Computed values

Task: estimate the GGA-PBEsol result for P replacing O (PO) (site 2 of 2) in Fe2TeO6 (iron(III) tellurate) (P42/mnm) (x_P = 4.17%).
Answer: a 4.507 angstrom, cell parameter along the c axis 9.093 angstrom, average distance from the impurity site to the 3 nearest atoms 2.100 angstrom and per-atom volume change ΔV/V0 4.486 %